DFT results

Rh2CuAl (space group P4/mmm) by TM → near-Fermi-level density of states (DOS, window half-width ≈ 0.2 eV) 0.991 states/eV per atom, Fermi velocity averaged over the Fermi surface 2.748 10⁵ m/s
PtCu2Al2 (space group Cm, no. 8) by DFT (LDA) → near-Fermi-level density of states (DOS, window half-width ≈ 0.2 eV) 0.262 states/eV per atom
BaCuGe3 (space group I4mm, no. 107), on the lattice of BaAuGe3 by HSE12 → near-Fermi-level density of states (DOS, window half-width ≈ 0.2 eV) 0.187 states/eV per atom
TaWCo4 (space group Cmmm, no. 65), on the lattice of TaWMo4 by vdW-DF2 → near-Fermi-level density of states (DOS, window half-width ≈ 0.2 eV) 1.226 states/eV per atom, spin polarization near the Fermi level -39.61 %, highest spin moment of any atom 1.002 μ_B
LaIrZn (space group P-6m2, no. 187), +2.4% uniaxial strain along [1-100], other dimensions held by DFT-HSE06 → near-Fermi-level density of states (DOS, window half-width ≈ 0.2 eV) 0.417 states/eV per atom, Fermi velocity averaged over the Fermi surface 5.009 10⁵ m/s, E_strained − E_unstrained 4.806 meV/atom, uniaxial stress σ (positive in tension) 2.679 GPa
TaNbCSn (space group P-3m1, no. 164), on the lattice of VNbCSn by rev-vdW-DF2 → near-Fermi-level density of states (DOS, window half-width ≈ 0.2 eV) 0.383 states/eV per atom
Hf3Se4Te2 (space group P-3m1, no. 164) by r2SCAN+rVV10 → near-Fermi-level density of states (DOS, window half-width ≈ 0.2 eV) 0.123 states/eV per atom
ZnSbP (space group P3m1, no. 156) by rVV10 → near-Fermi-level density of states (DOS, window half-width ≈ 0.2 eV) 0.374 states/eV per atom, Fermi velocity averaged over the Fermi surface 8.108 10⁵ m/s, VRH shear modulus G 11.62 GPa, Hill Young's modulus EH 32.30 GPa, elastic tensor component C11 86.82 GPa, elastic tensor component C12 24.81 GPa
In2AlGaS4 (space group I-42m, no. 121), on the lattice of In2AlGaSe4 by DFT-r2SCAN → near-Fermi-level density of states (DOS, window half-width ≈ 0.2 eV) 0.111 states/eV per atom
AuAgIn4 (space group P2/m), on the lattice of AuAgSn4 by optB86b-vdW → near-Fermi-level density of states (DOS, window half-width ≈ 0.2 eV) 0.381 states/eV per atom
Ga3AlN3As (space group P3m1), +1.2% shear strain between [1-100] and [11-20] by DFT-HSE06 → near-Fermi-level density of states (DOS, window half-width ≈ 0.2 eV) 0.046 states/eV per atom, E_strained − E_unstrained 0.549 meV/atom, shear stress 1.081 GPa
Hf4RhCd (space group P4/mmm), on the lattice of Hf4RhIn by SG4 → near-Fermi-level density of states (DOS, window half-width ≈ 0.2 eV) 0.675 states/eV per atom
VCrNi8 (space group P4/m, no. 83) by optB88-vdW → near-Fermi-level density of states (DOS, window half-width ≈ 0.2 eV) 1.331 states/eV per atom
Sc4RuCo (space group I422, no. 97) by DFT (LDA) → near-Fermi-level density of states (DOS, window half-width ≈ 0.2 eV) 1.097 states/eV per atom
Sn2SSeTe2 (space group P3m1, no. 156), +2% biaxial strain in the (0001) plane by optB86b-vdW → near-Fermi-level density of states (DOS, window half-width ≈ 0.2 eV) 0.357 states/eV per atom
rutile IrO2 by optB88-vdW → near-Fermi-level density of states (DOS, window half-width ≈ 0.2 eV) 0.494 states/eV per atom